band alignment in G0W0 (on r2SCAN's bands) run on SnP2O7 [P-1], (001) surface finished: ionisation energy by G0W0 = 10.69 eV, electron affinity by G0W0 at the most stable face = 2.74 eV
G0W0 from r2SCAN, with the vacuum from r2SCAN run on Ruddlesden–Popper Sr3Ti2O7 [I4/mmm], (001) surface finished: ionisation energy by G0W0 = 4.87 eV, electron affinity by G0W0 = 1.03 eV
band alignment in G0W0 (on r2SCAN's bands) run on WMoO6 (tungsten molybdenum oxide) [P21], (001) surface finished: ionisation energy by G0W0 = 9.14 eV, electron affinity by G0W0 = 5.86 eV
band alignment in G0W0 (on r2SCAN's bands) run on CsGaAl2As2Te2 [I-4m2], (001) surface finished: ionisation energy by G0W0 = 2.06 eV, electron affinity by G0W0 = -0.21 eV
band alignment in G0W0 (on r2SCAN's bands) run on CdF2 (cadmium fluoride) [P42/mnm], (110) surface finished: ionisation energy by G0W0 = 10.92 eV, electron affinity by G0W0 at the most stable face = 4.40 eV; vs measured: CdF2 (Fm-3m): ionisation energy = 11.7 eV (photoemission threshold, Ar-sputtered and annealed surface, UPS); CdF2 (fluorite, Fm-3m): electron affinity = 4 eV (single crystal, photoemission yield)
band alignment in G0W0 (on r2SCAN's bands) run on RbGaTe2 (rubidium gallium telluride) [I4/mcm], (110) surface (remark: about 2.2 eV more on a face of like energy) finished: ionisation energy by G0W0 = 4.02 eV, electron affinity by G0W0 at the most stable face = 1.95 eV
G0W0 from r2SCAN, with the vacuum from r2SCAN run on Cs3SnF5 (cesium tin fluoride) [Ibam], (010) surface finished: ionisation energy by G0W0 = 6.09 eV, electron affinity by G0W0 = 1.36 eV
band alignment in G0W0 (on r2SCAN's bands) run on Cs6ZnSb2Te [R-3m], (0001) surface finished: ionisation energy by G0W0 = 3.22 eV, electron affinity by G0W0 at the most stable face = 1.08 eV
band alignment in G0W0 (on r2SCAN's bands) run on In5O5(OH)Cl4 [P21/m], (001) surface finished: ionisation energy by G0W0 = 9.09 eV, electron affinity by G0W0 at the most stable face = 5.36 eV
band alignment in G0W0 (on r2SCAN's bands) run on RbLi2Bi2SbTe3Se3 [C2/m], (001) surface finished: ionisation energy by G0W0 = 2.64 eV, electron affinity by G0W0 = 0.98 eV
band alignment in G0W0 (on r2SCAN's bands) run on Ca3As2S6 [P-1], (1-10) surface, against: CdTe finished: ionisation energy by G0W0 = 5.36 eV, electron affinity by G0W0 = 2.16 eV, barrier for electrons from CdTe by G0W0 = 2.33 eV, barrier for holes from CdTe by G0W0 = -0.93 eV, limiting barrier from CdTe by G0W0 = -0.93 eV
band alignment in G0W0 (on r2SCAN's bands) run on Ta2WMo2O14 (tantalum tungsten molybdenum oxide) [P1], (001) surface finished: ionisation energy by G0W0 = 9.92 eV, electron affinity by G0W0 at the most stable face = 5.72 eV
band alignment in G0W0 (on r2SCAN's bands) run on Cs2GeSi [C2/c], (100) surface finished: ionisation energy by G0W0 = 2.94 eV, electron affinity by G0W0 at the most stable face = 0.39 eV
band alignment in G0W0 (on r2SCAN's bands) run on Li2ZnSnS4 [I-4], (102) surface finished: ionisation energy by G0W0 = 7.76 eV, electron affinity by G0W0 = 3.81 eV
band alignment in G0W0 (on r2SCAN's bands) run on Ga7P7H3Cl3 [Pmn21], (010) surface finished: ionisation energy by G0W0 = 7.32 eV, electron affinity by G0W0 at the most stable face = 4.37 eV
band alignment in G0W0 (on r2SCAN's bands) run on CsAl7Sb4As2Te2 [I-4m2], (001) surface finished: ionisation energy by G0W0 = 2.28 eV, electron affinity by G0W0 at the most stable face = 0.31 eV
band alignment in G0W0 (on r2SCAN's bands) run on InNbF8 (indium niobium fluoride) [P-1], (001) surface finished: ionisation energy by G0W0 = 12.92 eV, electron affinity by G0W0 at the most stable face = 3.71 eV
band alignment in G0W0 (on r2SCAN's bands) run on HoAlTeO6 [P312], (2-1-12) surface (remark: 4f levels left out) finished: ionisation energy by G0W0 = 9.70 eV, electron affinity by G0W0 at the most stable face = 3.23 eV
band alignment in G0W0 (on r2SCAN's bands) run on Cs3Li2GeAsP2 [C2/m], (001) surface finished: ionisation energy by G0W0 = 2.25 eV, electron affinity by G0W0 at the most stable face = 0.14 eV
G0W0 from r2SCAN, with the vacuum from r2SCAN run on orthorhombic Ba2SiO4 [Pnma], (010) surface finished: ionisation energy by G0W0 = 6.99 eV, electron affinity by G0W0 = -0.49 eV
band alignment in G0W0 (on r2SCAN's bands) run on GaV(P2O7)2 [P21], (001) surface finished: ionisation energy by G0W0 = 10.66 eV, electron affinity by G0W0 at the most stable face = 7.37 eV
band alignment in G0W0 (on r2SCAN's bands) run on Bi2O2(SO3) [P1], (11-1) surface (remark: a learned potential puts a cut that couldn't be used 0.10 J/m² lower; the crystal distorts in a learned potential) finished: ionisation energy by G0W0 = 7.83 eV, electron affinity by G0W0 = 4.19 eV, margin for making hydrogen at pH 7 by G0W0 = -0.17 eV, margin for making oxygen at pH 7 by G0W0 = 2.58 eV, limiting margin for splitting neutral water by G0W0 at the most stable face = -0.17 eV
band alignment in G0W0 (on r2SCAN's bands) run on InO(NO3) [P21/c], (100) surface finished: ionisation energy by G0W0 = 9.82 eV, electron affinity by G0W0 at the most stable face = 4.98 eV
band alignment in G0W0 (on r2SCAN's bands) run on Li2SnTeO6 [Pnn2], (110) surface (remark: from the mean of two faces 0.4 eV apart) finished: ionisation energy by G0W0 = 8.63 eV, electron affinity by G0W0 = 3.51 eV
band alignment in G0W0 (on r2SCAN's bands) run on α-PbO2-type GeO2, (100) surface finished: ionisation energy by G0W0 = 10.67 eV, electron affinity by G0W0 = 5.95 eV
G0W0 from r2SCAN, with the vacuum from r2SCAN run on Ba3PO2N2H [C2/c], (111) surface (remark: about 1.7 eV more on a face of like energy) finished: ionisation energy by G0W0 = 2.93 eV, electron affinity by G0W0 = -1.33 eV
band alignment in G0W0 (on r2SCAN's bands) run on K2TiSeS2 [C2/c], (11-1) surface (remark: about 0.6 eV more on a face of like energy; the crystal distorts in a learned potential) finished: ionisation energy by G0W0 = 5.43 eV, electron affinity by G0W0 at the most stable face = 2.92 eV
band alignment in G0W0 (on r2SCAN's bands) run on K4MgSi2Se2 [P-42m], (001) surface (remark: from the mean of two faces 0.3 eV apart) finished: ionisation energy by G0W0 = 2.29 eV, electron affinity by G0W0 at the most stable face = 0.47 eV
band alignment in G0W0 (on r2SCAN's bands) run on Cd3TeS2 [Fdd2], (010) surface finished: ionisation energy by G0W0 = 6.79 eV, electron affinity by G0W0 at the most stable face = 4.87 eV
G0W0 from r2SCAN, with the vacuum from r2SCAN run on Tl2HgCdInTa3O14 [C2/c], (010) surface (remark: from the mean of two faces 0.6 eV apart; a learned potential puts a cut that couldn't be used 0.16 J/m² lower) finished: ionisation energy by G0W0 = 8.48 eV, electron affinity by G0W0 = 6.16 eV
band alignment in G0W0 (on r2SCAN's bands) run on BaHfN2 (barium hafnium nitride) [P4/nmm], (001) surface finished: ionisation energy by G0W0 = 2.91 eV, electron affinity by G0W0 at the most stable face = 0.43 eV
band alignment in G0W0 (on r2SCAN's bands) run on Li2TlCa4InO8 [P4mm], (110) surface finished: ionisation energy by G0W0 = 4.87 eV, electron affinity by G0W0 = 3.01 eV, barrier for holes from rutile TiO2 by G0W0 = -3.30 eV, limiting barrier from rutile TiO2 by G0W0 = -3.30 eV, barrier for electrons from rutile TiO2 by G0W0 at the most stable face = 1.77 eV